Si<sub>0.5</sub>Ge<sub>0.5</sub>(100)-(2×1) with the dangling bond of each dimer atom saturated by one Cl, reaction Ge2H6 → GeH2(GeH3)* + H*, lateral cell area: 1.22 nm² by HSE06-D3(BJ)//r2SCAN+rVV10 (remark: r2SCAN+rVV10 missed its lab check on barriers; one random arrangement of the alloy) -> transition-state energy (relative to the separated reactants) 1.31 eV
clean W(110), tricarbonyl(2,3-dimethylbutadiene)ruthenium adsorbed, lateral cell area: 1.13 nm² by r2SCAN+rVV10 -> change in the cell's dipole moment on adsorption (positive if its positive end points outward) 0.59 e Å, change in work function on adsorption -0.95 eV, zero-point correction to the adsorption energy -0.05 eV, harmonic entropy of adsorption (250 °C, 1 bar) -264 J/(mol K)
gas-phase silylation Ir(acac)(cod) + SiH4 → Ir(SiH3)(cod) + Hacac, Hacac: acetylacetone (enol), acac: acetylacetonate, cod: 1,5-cyclooctadiene by ωB97X-D3(BJ) -> transition-state entropy at 298 K and 1 bar (relative to the separated reactants, singlet path, step 2 of 2) -142.3 J/(mol K), zero-point contribution to the transition-state enthalpy (relative to the separated reactants, singlet path, step 2 of 2) 0.8 kJ/mol
amorphous In-Ga-Zn-O (In:Ga:Zn = 4:1:1), O atom (bonded to 3 In; 2.58 Å from the defect) at interstitial H (charge -1; as H on metal; nearest metals In at 1.8 Å, In at 2.0 Å, In at 2.4 Å, In at 3.2 Å and In at 3.6 Å) by DFT-r2SCAN (remark: not checked against measurements; a learned potential made the glass; the structure isn't a minimum in HSE06; usually not the lowest form at this charge; includes a lasting rearrangement of the glass; without the cell's charged background, about 0.2 eV higher per unit of positive charge; with the core hole its sign may differ) -> initial-state O 1s binding-energy shift (relative to its element's mean in the defect-free film) -0.22 eV, initial-state O 1s binding-energy shift (relative to the same atom without the defect) -0.28 eV
SiCl<sub>2</sub>I(a) → SiCl<sub>2</sub>(a) + I(a) on the Si-terminated (111) face of TiSi<sub>2</sub>, Strukturbericht C54 by rev-vdW-DF2 (remark: not checked against measurements) -> reaction energy (each species adsorbed separately) -0.16 eV
wurtzite-structure GaN containing 4.17 at.% lithium and 4.17 at.% phosphorus relative to total cations, zero external stress, random alloy modelled by one Ga<sub>44</sub>Li<sub>2</sub>P<sub>2</sub>N<sub>48</sub> SQS by DFT-HSE06 (remark: not checked against measurements) -> electromechanical coupling kt² 1.5 %
clean Ru(0001), TiCl4 adsorbed on a full inhibitor layer of aniline (bound by aniline → C6H6N* + ½ H2; 1.9 per nm²), less one molecule per cell,, lateral cell area: 1.57 nm² by optB88-vdW//r2SCAN+rVV10 (remark: not checked against measurements) -> molecular adsorption energy (negative if bound) -2.93 eV
silanol-terminated SiO<sub>2</sub>(101) in the α-cristobalite structure, α<sub>OH</sub> = 4.9 OH/nm² (single silanols only), reaction O-SiH2(NEt2)* → O-SiH3* + EtN=CHMe (β-hydride elimination; following O-H* + SiH2(NEt2)2 → O-SiH2(NEt2)* + HNEt2; the grafted Si is bonded to one O of the surface), 1.63 nm² slab cell by r2SCAN+rVV10 -> zero-point correction to the activation barrier -0.16 eV, zero-point correction to the reaction energy (to the separated products) -0.24 eV